{"compound": "A15 Cr3Ge", "system": "600 K", "method": "r2SCAN", "cubic forces at classical thermal displacements percent of harmonic": 20, "four phonon percent of heat carrying phonons scattering": 20, "tunnelling percent of conductivity": 5}
{"compound": "La2O2Te", "space_group": "P63/mmc", "system": "600 K", "method": "r2SCAN", "cubic forces at classical thermal displacements percent of harmonic": 21, "four phonon percent of heat carrying phonons scattering": 10, "tunnelling percent of conductivity": 7}
{"compound": "ordered Ba0.5Sr0.5O", "space_group": "R-3m", "system": "300 K", "method": "r2SCAN", "cubic forces at classical thermal displacements percent of harmonic": 18, "four phonon percent of heat carrying phonons scattering": 12, "tunnelling percent of conductivity": 6}
{"compound": "TaScCa2O6", "space_group": "P21/m", "system": "600 K", "method": "r2SCAN", "cubic forces at classical thermal displacements percent of harmonic": 21, "four phonon percent of heat carrying phonons scattering": 16, "tunnelling percent of conductivity": 35}
{"compound": "SnCdAsP", "space_group": "Cc", "system": "300 K", "method": "r²SCAN+rVV10", "cubic forces at classical thermal displacements percent of harmonic": 18, "four phonon percent of heat carrying phonons scattering": 17, "tunnelling percent of conductivity": 1}
{"compound": "Cr3GaMn2S8", "space_group": "R-3m", "system": "600 K", "method": "r2SCAN", "cubic forces at classical thermal displacements percent of harmonic": 24, "four phonon percent of heat carrying phonons scattering": 9, "tunnelling percent of conductivity": 6}
{"compound": "ScCl3", "space_group": "R-3", "system": "300 K", "method": "r²SCAN+rVV10", "cubic forces at classical thermal displacements percent of harmonic": 19, "four phonon percent of heat carrying phonons scattering": 15, "tunnelling percent of conductivity": 6}
{"compound": "CeSI", "space_group": "Pbca", "system": "600 K", "method": "r²SCAN+rVV10", "cubic forces at classical thermal displacements percent of harmonic": 25, "four phonon percent of heat carrying phonons scattering": 11, "tunnelling percent of conductivity": 27}
{"compound": "Ba2CoB2O6", "space_group": "C2/m", "system": "300 K", "method": "r²SCAN+U", "cubic forces at classical thermal displacements percent of harmonic": 14, "four phonon percent of heat carrying phonons scattering": 18, "tunnelling percent of conductivity": 12}
{"compound": "AlNb4C3 MAX phase", "system": "600 K", "method": "r2SCAN", "cubic forces at classical thermal displacements percent of harmonic": 17, "four phonon percent of heat carrying phonons scattering": 28, "tunnelling percent of conductivity": 1}
{"compound": "V3CuO8", "space_group": "P-1", "system": "600 K", "method": "r2SCAN", "cubic forces at classical thermal displacements percent of harmonic": 22, "four phonon percent of heat carrying phonons scattering": 13, "tunnelling percent of conductivity": 19}
{"compound": "Sb2AsSe2", "space_group": "C2/m", "system": "300 K", "method": "r²SCAN+rVV10", "cubic forces at classical thermal displacements percent of harmonic": 18, "four phonon percent of heat carrying phonons scattering": 13, "tunnelling percent of conductivity": 6}